Simulation summary

DD-r2SCAN gives the point defect N_O in ordered Hf0.5Zr0.5O2 [Pc] (2Hf+2Zr-coordinated O site (mean 2.19 Å), net spin polarization 1 μB in the 0 charge state and 0 μB in the -1 charge state, 0 state taken in its metastable configuration) (remark: one charge is never the lowest (negative U); the host also self-traps holes; from an extrapolated curve; such barriers missed their lab check, and real ones can be far lower) a hole capture barrier Eb (classical, CCD, initial charge state q = -1) of 0.15 eV.